DFT results

Calculations on La4Ru3 (C2/m) with r2SCAN meta-GGA yield a heat of formation of -0.2 eV/atom.
With r2SCAN+U, we obtain for MnTiO$_{3}$ (No. 161) a heat of formation of -2.8 eV/atom. Experiment gives MnTiO3 (R-3) a formation enthalpy of -1355.6 kJ/mol (298 K).
Calculations on Zn$_{2}$Si$_{2}$BiAs$_{3}$ (No. 5) with HSE06 hybrid DFT yield a heat of formation of -0.1 eV/atom.
With r2SCAN meta-GGA, we obtain for RePt2 (Immm) a heat of formation of -0.1 eV/atom.
With r2SCAN meta-GGA, we obtain for Pt$_{3}$Cu$_{4}$Ag (No. 47) a heat of formation of -0.1 eV/atom.
Calculations on Tm2Cu2Hg (P4/mbm) with r2SCAN meta-GGA yield a heat of formation of -0.4 eV/atom.
Calculations on Sc4ZrN4 (C2/m) with r2SCAN meta-GGA yield a heat of formation of -1.9 eV/atom.
Calculations on Ga2TeS (P3m1) with vdW-DF-cx yield a heat of formation of -0.3 eV/atom.
Calculations on BaCaBi (No. 139) with r2SCAN+rVV10 yield a heat of formation of -1.0 eV/atom.
Calculations on KRh$_{4}$Sb$_{12}$ (No. 204) with r2SCAN meta-GGA yield a heat of formation of -0.5 eV/atom.
Calculations on MgCdO$_{2}$ (No. 166) with HSEsol yield a heat of formation of -1.9 eV/atom.
With r2SCAN meta-GGA, we obtain for ScWN3 (R3c) a heat of formation of -1.1 eV/atom.
With r2SCAN meta-GGA, we obtain for SrLu$_{2}$O$_{4}$ (No. 63) a heat of formation of -3.6 eV/atom.
Calculations on HgCrO$_{4}$ (No. 63) with r2SCAN meta-GGA yield a heat of formation of -1.3 eV/atom.
Calculations on In$_{6}$Pb (No. 148) with r2SCAN meta-GGA yield a heat of formation of 0.0 eV/atom.
With DFT (PBEsol), we obtain for BiNiTe (No. 31) a heat of formation of -0.2 eV/atom.
With r2SCAN meta-GGA, we obtain for TaWMo (No. 42) a heat of formation of -0.1 eV/atom.
With r2SCAN meta-GGA, we obtain for Ag$_{2}$InGaO$_{4}$ (No. 10) a heat of formation of -1.3 eV/atom.
With r2SCAN meta-GGA, we obtain for HfZrIr$_{2}$ (No. 63) a heat of formation of -1.0 eV/atom.
With r2SCAN+rVV10, we obtain for Cd2GeSiAs4 (I-4) a heat of formation of -0.2 eV/atom.
Calculations on Ba2Ga6O11 (Pnnm) with PBE0 yield a heat of formation of -2.3 eV/atom.
Calculations on La$_{3}$HgO$_{2}$ (No. 12) with r2SCAN meta-GGA yield a heat of formation of -2.2 eV/atom.
Calculations on Cu$_{3}$In$_{3}$O$_{8}$ (No. 2) with r2SCAN+rVV10 yield a heat of formation of -1.2 eV/atom.
Calculations on chalcopyrite MgSnAs$_{2}$ with r2SCAN meta-GGA yield a heat of formation of -0.4 eV/atom.